Calculated properties

PBEsol predicts that a neutral I$_{i}$ center in FeIO$_6$Rb (space group P312, no. 149) (relative to the pure elements, supercell of 27 atoms) (remark: doubtful) has a formation energy of 2.32 eV.
r2SCAN gives a (110) film of AuAg4 (about 9 Å thick ({210} on the underlying cubic axes), with In for the outermost Ag) a calculated band gap of 0.00 eV.
HSE06 gives a neutral Na$_{K}$ center in F$_5$K$_2$NaOTi (space group I4mm, no. 107) (relative to the pure elements, supercell of 30 atoms) (remark: doubtful: it includes the strain energy of another functional's geometry) a formation energy of 0.64 eV.
PET-OMat-S (machine-learned potential) predicts that a neutral B$_{i}$ center in NZr$_3$ (space group R$\bar{3}$c, no. 167) (32-atom simulation cell, N-rich chemical potentials) has a formation energy of -0.41 eV.
TASK gives SrAgCrSe3 (space group P21/m) a largest spin moment on one atom of 3.561 μB.
PET-MAD-S 1.6 (machine-learned potential) predicts that In$_3$La$_3$MgSr (space group R3m, no. 160) has a shear modulus (Hill average) of 15.71 GPa, a Young's modulus (Hill average) of 41.63 GPa, a highest zone-centre vibration of the computed cell of 170.7 cm⁻¹, an energy of mixing from La4MgIn3 and Sr4MgIn3 in the R-3m structure of -8.791 meV/atom, a Poisson's ratio (Hill average) of 0.325 and a longitudinal speed of sound in a polycrystal of 3.243 km/s.
r2SCAN+SOC predicts that S$_8$Sn$_3$Ta (space group C2/m, no. 12) has a density of states within about 0.4 eV of the Fermi level of 0.164 states/eV per atom.
r2SCAN+SOC predicts that the (110) surface of ScHfIrPd (space group F-43m) (9.2 Å film) (remark: doubtful) has a density of states within about 0.2 eV of the Fermi level of 0.551 states/eV per atom.